First-principles data

regular Al–O bond in the interfacial region of Al₂O₃ on 4H-SiC(0001), 1.3 Å into the amorphous Al2O3 from interface 1, the Si face, (0001), of 4H-SiC against Al2O3, total charge 0, reaction: among the atoms of Al-O + HF, a step that breaks O-H and forms O-H; r²SCAN+rVV10 (remark: one path at one site in one model; a more direct path may be much lower; not checked against measurements); Ea,fwd 1.09 eV; backward barrier 0.70 eV